{"formula": "isolated slab with 8 metal-atom layers built from bulk P21/c ZrO2 in the (011) orientation", "case": "H2O uptake: 3 per 38 Å² per face", "xc": "r2SCAN+rVV10", "remark": "not checked against measurements", "surface stress f along the 5.13 Å cell axis (f > 0 for tension) [N/m]": 0.14, "in-plane surface stress normal to the 5.13 Å lattice vector (positive = tensile) [N/m]": 0.06, "absolute in-plane shear surface stress parallel to the 5.13 Å cell edge [N/m]": 0.31}